Computed values

According to DFT (PBEsol), orthorhombic HfSi₂ (Fddd) has an electrical resistivity at 300 K of 11.3 uOhm cm. Experimentally, HfSi2 (Cmcm) has a resistivity of 62 μΩ cm (bulk cast sputtering target).
According to DFT (PBEsol), cubic Al₃Zr (Pm-3m) (on the lattice of ZrIr3) has an electrical resistivity at 300 K of 6.5 uOhm cm. In experiments on unstrained Al3Zr (I4/mmm), the resistivity is 17 μΩ cm (293 K).